Calculated properties

With DFT (r2SCAN), we obtain for HoGeSi (Cmcm, No. 63) a density of 7.20 g/cm³, an energy above competing phases of 57 meV/atom and a states at Fermi level of 0.39 per eV per atom.
With r2SCAN0, we obtain for PrHfF$_{7}$ (P2$_{1}$, No. 4) a static permittivity of 6.4.
Calculations on RbNbS3 (Cmc21) with DFT (r2SCAN) yield a net moment of 0.00 μB per atom.
Calculations on the Ce$_{3}$ZrO$_{8}$(102) surface (P4/mmm, No. 123) with DFT (r2SCAN) yield a surface energy of 0.81 J/m².
With HSE06 with independent particles, at long wavelengths, we obtain for orthorhombic bismuth tantalate a long-wave birefringence by independent particles on HSE06's bands of 0.034 and a long-wave refractive index by independent particles on HSE06's bands of 2.18.
With hybrid DFT (HSE06), we obtain for Cd6PtO8 (Fm-3m) a lattice thermal conductivity along a at 300 K by the Boltzmann equation in HSE06 of 4.70 W/(m K), a lattice thermal conductivity along b at 300 K by the Boltzmann equation in HSE06 of 4.70 W/(m K), a lattice thermal conductivity along c at 300 K by the Boltzmann equation in HSE06 of 4.70 W/(m K), a free path beyond which half of the heat is carried at 300 K by the Boltzmann equation in HSE06 of 50.2 nm, a mean lattice thermal conductivity with one isotope of each element at 300 K by the Boltzmann equation in HSE06 of 4.73 W/(m K) and a share of the heat-carrying phonons' scattering that is by four-phonon collisions at 300 K by the Boltzmann equation in HSE06 of 9.8 %.
Calculations on AgZn2InTe4 (I-42m) with a photodiode's simulation (drift-diffusion, with HSE06's gap and carriers and r2SCAN's spectrum) yield a photodiode bandwidth of 10.17 GHz, a bandwidth-efficiency product of 5.77 GHz, a saturation current density of 1657.3 A/cm² and a quantum efficiency at 980 nm of 57 %.
Calculations on the (001) facet of strontium lutetium oxide (SrLu$_{2}$O$_{4}$) (Cmcm, No. 63) with DFT (r2SCAN) yield a surface energy of 1.25 J/m².
Calculations on AlGe2Sb (I-42d) with r2SCAN+rVV10 yield a calculated least direct gap of 0.66 eV.
With r2SCAN+rVV10, we obtain for NbI$_{3}$Cl (C2/m, No. 12) a density of 5.03 g/cm³, an energy above competing phases of 49 meV/atom and a cohesive energy of 3.26 eV/atom.
Calculations on copper chromium diselenide (CuCrSe$_{2}$) (R3m, No. 160) with DFT (r2SCAN) yield a largest atomic moment of 2.95 μB, a magnetisation of 0.00 T and a lead of parallel spins over the best other order of -3 meV per magnetic atom.
With r2SCAN+rVV10, we obtain for spinel ZnSc$_{2}$O$_{4}$ a volume of 11.8 Å³ per atom.
With DFT (r2SCAN), we obtain for Ni$_{4}$AlGe$_{3}$ (Cm, No. 8) a root-mean-square Fermi velocity of 5.10 10⁵ m/s, a plasma frequency along a of 3.74 eV, a plasma frequency along b of 6.22 eV and a plasma frequency along c of 4.22 eV.
Calculations on HgAsP (R3m, No. 160) with hybrid DFT (HSE06) yield a calculated least direct gap of 1.57 eV.
With DFT (r2SCAN), we obtain for the (0001) surface of Sr4Zn3Si5 (P-6m2) a surface energy of 1.07 J/m².
With a fit to the RPA's screening (on r2SCAN's bands), we obtain for ScAsTe (Pnma, No. 62) an inverse range of the screening of 1.29 Å⁻¹.